Computed values

1. cubic SrPd2 (110) deposited on tetragonal AlGaAs2 (112) [zincblende (110)]: r2SCAN+rVV10 with HSE06 band edges (remark: this method failed a lab check: a barrier's change between two metals on one substrate) electron barrier 1.11 eV, hole barrier 0.64 eV
2. Ta (110)/single-layer SnS: r2SCAN+rVV10 with HSE06 band edges (remark: the sheet didn't stay whole; this method failed a lab check: a barrier's change between two contacts, against spectra) electron barrier 1.095 eV, hole barrier 1.042 eV
3. Zr (0001) on a TiO2 (101) (rutile structure) substrate: r2SCAN+rVV10 with HSE06 band edges electron barrier 0.23 eV
4. Ag (001) on a ZrO2 (101) (tetragonal zirconia structure) substrate: r2SCAN+rVV10 with HSE06 band edges electron barrier 1.32 eV
5. I41/amd YSi2(001) on Fm-3m RbCl(100): r2SCAN+rVV10 with HSE06 band edges (remark: this method failed a lab check: a barrier's change between two metals on one substrate) electron barrier 2.70 eV, hole barrier 3.59 eV
6. α-Ti3SiC2 (0001) deposited on InSe (0001) (P6_3/mmc): r2SCAN+rVV10 with HSE06 band edges (remark: this method failed a lab check: a barrier's change between two metals on one substrate) electron barrier 0.62 eV, hole barrier 0.50 eV
7. tetragonal MnIr (110) deposited on cubic GaAs (110): r2SCAN+rVV10 with HSE06 band edges (remark: this method failed a lab check: a barrier's change between two metals on one substrate) electron barrier 0.53 eV, hole barrier 0.78 eV
8. rhombohedral Bi (01-12) deposited on rhombohedral Ga2O3 (0001): r2SCAN+rVV10 with HSE06 band edges (remark: this method failed a lab check: a barrier's change between two metals on one substrate) electron barrier 1.48 eV, hole barrier 3.15 eV
9. rock-salt ThGe (100) deposited on cubic Si (100): r2SCAN+rVV10 with HSE06 band edges (remark: this method failed a lab check: a barrier's change between two metals on one substrate) electron barrier 0.45 eV, hole barrier 0.67 eV
10. 3C-SiC (110)/Ti5Si3 interface: r2SCAN with HSE06 band edges (remark: this method failed its lab check) electron barrier 0.34 eV, hole barrier 1.88 eV; vs lab value: Ti5Si3 on SiC (α): Schottky barrier for electrons = 0.9 eV (n-type, polycrystalline silicide contact)
11. amorphous Si0.7Ga0.3O1.13N0.48 on 4H-SiC: r2SCAN with hybrid band edges (remark: a learned potential made the glass; this method failed a lab check: barrier for electrons) electron barrier 1.204 eV
12. Y (0001)/single-layer h-BN: r2SCAN+rVV10 with HSE06 band edges electron barrier 1.449 eV, hole barrier 4.172 eV
13. cubic Ca (111) deposited on hexagonal SrIn2P2 (0001): r2SCAN+rVV10 with HSE06 band edges (remark: this method failed a lab check: a barrier's change between two metals on one substrate) electron barrier 0.65 eV, hole barrier 0.35 eV
14. Si/Y0.7Zr0.3O1.65 interface: r2SCAN with hybrid band edges (remark: a learned potential made the glass; this method failed its lab check) electron barrier 1.788 eV, hole barrier 3.127 eV
15. GaN/Sn0.7Hf0.3O2 interface: r2SCAN with hybrid band edges (remark: a learned potential made the glass; this method failed a lab check: barrier for electrons) electron barrier -0.439 eV
16. HfN on β-Ga2O3(001): r2SCAN with HSE06 band edges (remark: this method failed its lab check) electron barrier -0.14 eV, hole barrier 4.33 eV
17. hexagonal Cr2AlC (0001) deposited on hexagonal BN (0001): r2SCAN+rVV10 with HSE06 band edges (remark: this method failed a lab check: a barrier's change between two metals on one substrate) electron barrier 2.24 eV, hole barrier 3.27 eV
18. cubic NbC (100) deposited on α-Li3N (11-20): r2SCAN+rVV10 with HSE06 band edges (remark: this method failed a lab check: a barrier's change between two metals on one substrate) electron barrier 0.14 eV, hole barrier 1.87 eV
19. NiSi0.5Ge0.5(010)/Si0.5Ge0.5(001) interface with interstitial H, sheet concentration of 1.62×10¹⁴ atoms/cm²: HSE06 hybrid DFT (remark: another sort of site lies lower; a nearly equal site gives another shift; an idealized interface; the same calculation in r2SCAN failed its lab check) electron barrier 0.77 eV, hole barrier 0.15 eV
20. cubic LaSb (100) deposited on rhombohedral BaSiF6 (11-20): r2SCAN+rVV10 with HSE06 band edges (remark: this method failed a lab check: a barrier's change between two metals on one substrate) electron barrier 3.26 eV, hole barrier 7.06 eV
21. rhombohedral Pd20Te7 (11-20) deposited on tetragonal BaSe3 (100): r2SCAN+rVV10 with HSE06 band edges (remark: this method failed a lab check: a barrier's change between two metals on one substrate) electron barrier 0.79 eV, hole barrier 1.07 eV
22. orthorhombic TiGe2 (111) deposited on rhombohedral NaInS2 (10-14): r2SCAN+rVV10 with HSE06 band edges (remark: this method failed a lab check: a barrier's change between two metals on one substrate) electron barrier 0.87 eV, hole barrier 1.93 eV
23. ZnTe (001)/ScZn interface: r2SCAN with HSE06 band edges (remark: this method failed its lab check) electron barrier 0.98 eV, hole barrier 0.98 eV
24. tetragonal WSi2 (001) deposited on M-LiTa3O8 (010): r2SCAN+rVV10 with HSE06 band edges (remark: this method failed a lab check: a barrier's change between two metals on one substrate) electron barrier 0.41 eV, hole barrier 4.49 eV
25. diamond (001)/PdCu interface: r2SCAN with HSE06 band edges (remark: this method failed its lab check) electron barrier 4.30 eV, hole barrier 0.99 eV
26. amorphous Nb1O1.52N0.65 on Ge: r2SCAN with hybrid band edges (remark: a learned potential made the glass; this method failed its lab check) electron barrier 0.713 eV, hole barrier 2.273 eV
27. AlGaN2 (10-10)/Re interface: r2SCAN with HSE06 band edges (remark: this method failed its lab check) electron barrier 2.01 eV, hole barrier 2.18 eV
28. Ag (111) on a SiC (11−20) (4H structure) substrate: r2SCAN+rVV10 with HSE06 band edges electron barrier 1.63 eV; vs lab value: Ag on SiC (6H): Schottky barrier for electrons = 1.1 eV ((000-1) face, n-type, C-face, as-deposited contact)
29. hexagonal V2AlC (0001) deposited on cubic SiGe (110): r2SCAN+rVV10 with HSE06 band edges (remark: this method failed a lab check: a barrier's change between two metals on one substrate) electron barrier 0.62 eV, hole barrier 0.39 eV
30. Co(0001) on LaAlO3(11−20) (rhombohedral perovskite structure): r2SCAN+rVV10 with HSE06 band edges electron barrier 1.55 eV
31. GaN (000-1)/AuGa interface: r2SCAN with HSE06 band edges (remark: this method failed its lab check) electron barrier 1.19 eV, hole barrier 1.97 eV
32. Si (111)/PtAl2 interface: r2SCAN with HSE06 band edges (remark: this method failed its lab check) electron barrier 0.76 eV, hole barrier 0.36 eV